PBE0-D3(BJ)/SMD//B3LYP-D4 predicts that the aqueous cleavage of the Si-Si bond of Si(OH)3-SiH2BH3⁻ (a cluster model of boron-doped silicon) by HF2⁻ (3 further explicit waters, etchant at 1 mol/L, associative path) (remark: this method missed its lab check; continuum solvation is poor at so high a charge) has a G$_{rel}$ of the reactant complex (RC) at 25 °C, with the infinitely separated reactants set to zero of 12.5 kJ mol⁻¹, a Gibbs free energy of the first transition state (Si-F bond formation) relative to the separated reactants at 25 °C of 66.6 kJ mol⁻¹, a G(adduct intermediate) − G(separated reactants) at 25 °C of 56.0 kJ mol⁻¹, a Gibbs free energy of TS2 (Si–Si cleavage and H transfer) relative to the separated reactants at 25 °C of 122.9 kJ mol⁻¹ and a G(product complex) − G(separated reactants) at 25 °C of -99.2 kJ mol⁻¹.
ωB97M-V/C-PCM//B3LYP-D4 predicts that the aqueous Sc(OH)$_2$(H$_2$O)-OSc(OH)$_2$(H$_2$O) + HF + H$_3$O⁺ reaction (Sc–O cleavage, Sc$_2$O$_3$ cluster model) (extra explicit H2O: 3, etchant: 1 mol/L, preassociated, pathway: metal binds incoming ligand first) (remark: this method missed its lab check; includes the metal's uptake of water; the metal may hold too few waters; forms with a further bridge, which can be much lower, were left out) has a G$_{rel}$ of the reactant complex (RC) at 25 °C, with the infinitely separated reactants set to zero of -208.9 kJ mol⁻¹, a Gibbs free energy of the first transition state (Sc-F bond formation) relative to the separated reactants at 25 °C of -176.7 kJ mol⁻¹, a Gibbs free energy of the intermediate (bond intact, new non-water ligand on the metal) relative to the separated reactants at 25 °C of -245.3 kJ mol⁻¹, a Gibbs energy at 25 °C of the second transition state, where the scandium–oxygen bond breaks, referenced to infinitely separated reactants of -197.3 kJ mol⁻¹ and a G(product complex) − G(separated reactants) at 25 °C of -233.9 kJ mol⁻¹.
ωB97M-V/C-PCM//B3LYP-D4 gives the B-O hydrolysis step in the dissolution of borosilicate glass by liquid water (cluster model B(OH)$_2$-OSi(OH)$_3$) (pure water, 2 explicit water molecules added, via the associative pathway) (remark: this method missed its lab check) a G$_{rel}$ of the reactant complex (RC) at 25 °C, with the infinitely separated reactants set to zero of 11.0 kJ mol⁻¹, a Gibbs free energy of the first transition state (B-O bond formation) relative to the separated reactants at 25 °C of 39.2 kJ mol⁻¹, a Gibbs free energy at 25 °C of adduct intermediate Int1 referenced to the infinitely separated reactants of 42.1 kJ mol⁻¹, a free energy of the second transition state (3 hydrogen transfers) with respect to the isolated reactants at 25 °C of 78.9 kJ mol⁻¹, a ΔG(IM2) relative to isolated reactants (adduct, T = 25 °C) of 58.8 kJ mol⁻¹ and a ΔG(INT3, adduct) vs. separated reactants at 25 °C of 85.3 kJ mol⁻¹.
r²SCAN-D4/SMD//B3LYP-D4 predicts that the NH$_3$-facilitated splitting of the Si–N linkage of Si(NH$_2$)(OH)$_2$-NHSiH$_3$ (a molecular model of silicon nitride) by water in aqueous media (with 3 extra explicit water molecules and 1 M etchant, via an associative route) (remark: this method missed its lab check) has a G$_{rel}$ of the reactant complex (RC) at 25 °C, with the infinitely separated reactants set to zero of 11.7 kJ mol⁻¹, a Gibbs free energy difference ΔG at 25 °C of transition state 1 (Si-O formation accompanied by H transfer) with respect to the sum of the isolated reactants of 41.1 kJ mol⁻¹, a Gibbs free energy at 25 °C of adduct intermediate Int1 referenced to the infinitely separated reactants of 12.2 kJ mol⁻¹, a ΔG(IM2) relative to isolated reactants (adduct, T = 25 °C) of -7.3 kJ mol⁻¹, a ΔG(TS3, H transfer) vs. separated reactants at 25 °C of 23.4 kJ mol⁻¹ and a ΔG(INT3, adduct) vs. separated reactants at 25 °C of 18.3 kJ mol⁻¹.